We ran DFT-PBEsol on BeZn2CdSe4 (space group P-42m, no. 111) and found that its mean electronic dielectric constant ε∞ is 7.154 and its isotropically averaged refractive index n(λ → ∞) is 2.675.

When Al3W2V (space group P4/mmm, no. 123) is calculated with DFT (r2SCAN), the density is 9.310 g/cm3, the average nearest-neighbor distance is 2.702 Å, the lattice parameter a is 3.306 Å, the cell parameter along the c axis is 8.151 Å and the d_avg (Al site to first-shell neighbours) is 2.839 Å.

When Ni3Cu2Ge (space group Cmmm, no. 65) is calculated with HSEsol, the volume per atom is 11.0 Å³ per atom.

When Ta2W2MoN5 (space group P3m1, no. 156) (ε_[0001] = +0.8%, uniaxial) is calculated with hybrid DFT (HSE06), the volume per atom is 10.3 Å³ per atom.

When GeS2 (space group I-42d) (-1.2% uniaxial strain along [110]) is calculated with DFT (r2SCAN), the calculated band gap is 2.94 eV. As measured, unstrained GeS2 (phase not stated) has a band gap of 3.4 eV.

We ran DFT (LDA) on Ca2MgPAs (space group Cmc21, no. 36) (biaxially strained by +1.6% in the (010) plane) and found that its volume per atom is 23.6 Å³ per atom.

We ran DFT-PBEsol on LaAlCl6 (space group Fm-3m, no. 225) and found that its frequency of the lowest Γ-point optical mode (negative values denote imaginary frequencies) is -41.68 1/cm.

We ran rMS-RPBEl on Cs2La2SSe3 (space group P3m1, no. 156) (biaxially strained by -0.75% in the (0001) plane) and found that its calculated lowest direct bandgap is 2.902 eV.

We ran DFT-PBEsol on CsRbHCl (space group R3m, no. 160) (biaxially strained by -0.8% in the (0001) plane) and found that its frequency of the lowest Γ-point optical mode (negative values denote imaginary frequencies) is 50.66 1/cm.

We ran SevenNet-0 (machine-learned potential) on Ta2Ag3Pd (space group Pm, no. 6) and found that its ΔHf is 0.16 eV/atom.

We ran r2SCAN-L on YAg5 (space group F-43m, no. 216) and found that its ΔHf is -0.14 eV/atom.

We ran optB88-vdW on tetragonal PbO (+3% biaxial (110) strain at constant perpendicular cell length) and found that its strain energy per atom is 8.211 meV per atom and its mean biaxial stress (tension positive) is 2.247 GPa.

We ran DFT-PBEsol on BaPtCuZn (space group R3m) and found that its frequency of the lowest Γ-point optical mode (negative values denote imaginary frequencies) is 49.03 1/cm, its phonon contribution to the basal-plane electrical resistivity at 300 K is 17.82 micro-ohm cm, its phonon contribution to the c-axis resistivity at 300 K is 67.84 micro-ohm cm, its λep is 0.355 and its 300 K electron mean free path is 8.534 nm.

When Mg2CdZn3O6 (space group P3m1, no. 156) (+1.6% biaxial (10-10) strain at constant perpendicular cell length) is calculated with DFT (r2SCAN), the εs is 21.9.

When Zr2NbAuN (space group P4/mmm) is calculated with DFT-PBEsol, the bulk modulus K is 190 GPa.

We ran hybrid DFT (HSE06) on ZrTiMoN3 (space group Imm2) and found that its volume per atom is 10.3 Å³ per atom.

We ran MACE-MPA-0 (machine-learned potential) on CuMg2As2O8 (space group P-1) and found that its bulk modulus K is 70 GPa.

We ran hybrid DFT (HSE06) on InGa2AlP4 (space group P-4m2) and found that its calculated lowest direct bandgap is 2.176 eV.

We ran DFT (LDA) on PGaSO6 (space group P312) and found that its effective mass of electrons is 0.58 mₑ.

When Zr2TaNbGe2 (space group Immm, no. 71) (biaxially strained by -1.5% in the (001) plane) is calculated with hybrid DFT (HSE06), the volume per atom is 18.1 Å³ per atom.

When Y2C3N6 (space group C2/m, no. 12) (biaxially strained by -1.2% in the (001) plane) is calculated with DFT-PBEsol, the εs is 11.1.

We ran DFT-PBEsol on Sc3Pd2Mg3Si (space group P-62m, no. 189) and found that its density is 4.411 g/cm3, its average nearest-neighbor distance is 2.744 Å, its lattice parameter a is 7.361 Å, its cell parameter along the c axis is 3.600 Å and its mean Mg-site bond distance (CN = 4) is 2.696 Å.

We ran DFT-PBEsol on InAl3AsSb3 (space group Cm) (at 3 GPa) and found that its volume per atom is 27.4 Å³ per atom.

When Cd2GeSiAsP3 (space group P1, no. 1) is calculated with DFT (r2SCAN), the ΔHf is -0.22 eV/atom.

We ran SCAN+rVV10 on Ag2ZnGeTe4 (space group I-4, no. 82) and found that its ΔHf is -0.15 eV/atom.

We ran hybrid DFT (HSE06) on LaGaF6 (space group Fm-3m) and found that its calculated lowest direct bandgap is 8.932 eV.

We ran TASK on Mg2In2O5 (space group R3m, no. 160) (+3% strain along the [0001] axis, no transverse cell relaxation) and found that its calculated band gap is 2.97 eV.

We ran PET-OMat-S (machine-learned potential) on MgLuZn (space group P-62m) and found that its C44 is 47.37 GPa, its Poisson's ratio from the Hill-averaged bulk and shear moduli is 0.340, its longitudinal wave velocity of the polycrystalline aggregate is 3.435 km s⁻¹, its S-wave velocity of the polycrystalline material is 1.690 km s⁻¹ and its Debye temperature ΘD from the average sound velocity is 202.7 K.

We ran DD-r2SCANH on SrBrCl (space group P4/nmm, no. 129) (1/1 SL) and found that its calculated band gap is 6.83 eV.

When In4Al2NAs5 (space group Pm, no. 6) is calculated with DFT-PBEsol, the polycrystalline shear modulus in the Voigt-Reuss-Hill approximation is 30.27 GPa, the E_VRH is 78.97 GPa, the Poisson's ratio from the Hill-averaged bulk and shear moduli is 0.304, the Vickers hardness (empirical model) is 4.571 GPa, the longitudinal wave velocity of the polycrystalline aggregate is 4.536 km s⁻¹ and the S-wave velocity of the polycrystalline material is 2.406 km s⁻¹.

We ran GW (G₀W₀@PBE) on Mn3Rh (space group Pm-3m, no. 221) and found that its density of states N(E) averaged over approximately EF ± 0.2 eV is 1.392 states/eV per atom and its Fermi velocity averaged over the Fermi surface is 2.865 10⁵ m/s.

When PtAu (space group P4/nmm, no. 129) (4/4 SL) is calculated with hybrid DFT (HSE06), the calculated band gap is 0.00 eV. Experimentally, Au0.5Pt0.5 (alloy) has a band gap of 0 eV (metallic, no gap).